Calculated properties

When the (021) surface of MnAl7Nb8O31F (Cm) is calculated with DFT-r2SCAN, the surface energy is 0.97 J/m2.
As measured, WO3 (P21/c) has an electronic permittivity of 5 (300 K). We ran DFT-r2SCAN on tungstic oxide (R3c) and found that its electronic permittivity by r2SCAN is 5.32.
We ran DFT-r2SCAN on NiPt2Sn6 (I4/mmm) and found that its density is 9.81 g/cm³, its energy above competing phases is 14 meV/atom, its cohesive energy is 4.28 eV/atom and its states at Fermi level is 0.33 per eV per atom.
When Ti4VC5 (I4/m) is calculated with DFT-r2SCAN, the density is 5.10 g/cm³, the energy above competing phases is 12 meV/atom, the cohesive energy is 7.03 eV/atom and the states at Fermi level is 0.26 per eV per atom.
We ran DFT-r2SCAN on Ta2MnSi6 (Immm) and found that its largest atomic moment is 1.88 μB, its magnetisation is 0.00 T, its size of the spin polarisation at Fermi level is 0.00 % and its lead of parallel spins over the best other order is -21 meV per magnetic atom.
We ran r²SCAN+U on NaNi2O4 (P2_1/m) and found that its energy of formation is -1.15 eV/atom.
When GaSn2Bi (I-42d) is calculated with DFT-r2SCAN, the energy of formation is 0.04 eV/atom.
When Ta4Ir5Al (P2/m) is calculated with DFT-r2SCAN, the energy above competing phases is 59 meV/atom and the states at Fermi level is 0.49 per eV per atom.
When Sc4Ge2AsSe (R-3m) is calculated with DFT-r2SCAN, the net moment is 0.00 μB/atom.
We ran DFT-r2SCAN on Heusler Co2TaAl and found that its bulk modulus is 215 GPa.
When Ag as a dilute alloying solute in ScHf3C4 (Pm-3m) is calculated with DFT-r2SCAN, the heat of solution of Ag on C's site is 3.11 eV, the heat of solution of Ag on C's site at saturation is 3.11 eV and the change of volume by one atom of Ag on C's site is 16.6 Å³.
When Mg2Ti3Ga2C2 (P-3m1) is calculated with DFT-r2SCAN, the density is 4.42 g/cm³, the energy above competing phases is 47 meV/atom, the cohesive energy is 4.88 eV/atom and the states at Fermi level is 0.41 per eV per atom.
When a (0001) slab of V2Ag6C (P-3m1) is calculated with PET-MAD, the adsorption energy of whole H2O by a learned potential, which relaxed the structures is -0.26 eV.
When Mg2W3O8 (P6_3mc) is calculated with DFT-r2SCAN, the net moment is 0.00 μB/atom.
When KHf2Se4 (P2_1/m) is calculated with r²SCAN+rVV10, the density is 6.05 g/cm³, the energy above competing phases is -23 meV/atom, the cohesive energy is 5.17 eV/atom and the states at Fermi level is 0.32 per eV per atom.
As measured, ThP2O7 (α, cubic, Pa-3) has a density of 4.06 g/cm³ (powder). We ran DFT-r2SCAN on thorium diphosphate (P-1) and found that its density is 3.91 g/cm³, its energy above competing phases is 12 meV/atom and its cohesive energy is 6.23 eV/atom.